First-principles data

Crystal & Symmetry & Theory & Li$_4$OBr$_2$–Li$_4$OCl$_2$ mixing energy (I4/mmm endmembers as reference) [meV/atom] \\
\hline
ordered Li$_4$OBr$_{1.5}$Cl$_{0.5}$ & Amm2, #38 & HSE06 & 3.221 \\